PdCo2AsTe [P21/m] by SG4 -> calculated band gap 0.00 eV
Ag2Al2S3Te [C2, monoclinic], +0.8% uniaxial deformation along [001] by evGW0@r2SCAN -> calculated smallest direct gap 2.922 eV
BaZrPd2Sb2 [P-3m1, trigonal], -1.5% biaxial strain parallel to (0001) by PBEsol+DMFT -> largest lasting moment of a d shell in the paramagnet 0.012 μB, largest instantaneous moment of a d shell 0.693 μB, mass enhancement of the quasiparticles 1.007
Ba2RuFeO6 [Fm-3m, cubic] by PBEsol -> calculated band gap 0.00 eV